Compound; Symmetry; System; Method; Remark; Result
wurtzite GaN; P63mc; Ge on Ga's site next to a vacancy of Ga, net spin 3 μB at charge +1 and 2 μB at charge 0; r²SCAN; "the spin is unsure; such values missed their lab check"; "E_rel (q = +1, from the q = 0 geometry) 0.35 eV; Huang–Rhys factor S for relaxation in charge state +1 from the geometry of charge state 0 8.1; effective phonon energy at charge +1, +1/0 configuration coordinate 32 meV; E_rel (q = 0, from the q = +1 geometry) 0.32 eV; Huang–Rhys factor S for relaxation in charge state 0 from the geometry of charge state +1 7.4; effective phonon energy at charge 0, +1/0 configuration coordinate 30 meV"
α-germanium; -; hydrogen–silicon defect pair (H_{i}–Si_{Ge}), spin-polarized, total moment 0 μB at charge state +1 and 1 μB at charge state 0; DD-r²SCAN; "one charge is never the lowest (negative U); from an extrapolated curve; such values missed their lab check"; "E_rel (q = 0, from the q = +1 geometry) 0.03 eV; Huang–Rhys factor S for relaxation in charge state 0 from the geometry of charge state +1 1.8"
monoclinic ZrO2; P21/c; Ga on Zr's site, net spin 2 μB at charge +1 and 1 μB at charge 0, in a metastable form at charge +1; DD-r²SCAN; "the same atoms are lower as another defect; from an extrapolated curve; such values missed their lab check"; "E_rel (q = +1, from the q = 0 geometry) 1.02 eV; Huang–Rhys factor S for relaxation in charge state +1 from the geometry of charge state 0 26"
4H-carborundum; -; fluorine–vacancy defect pair (F_{i}–Va_{Si}), at the k site of Si, total magnetic moment 2 μ_B for q = -1 and 1 μ_B for q = -2; HISS; "the spin is unsure; such values missed their lab check"; "E_rel (q = -1, from the q = -2 geometry) 0.48 eV; Huang–Rhys factor S for relaxation in charge state -1 from the geometry of charge state -2 8.8; effective phonon energy at charge -1, -1/-2 configuration coordinate 48 meV; E_rel (q = -2, from the q = -1 geometry) 0.50 eV; Huang–Rhys factor S for relaxation in charge state -2 from the geometry of charge state -1 9.1; effective phonon energy at charge -2, -1/-2 configuration coordinate 49 meV"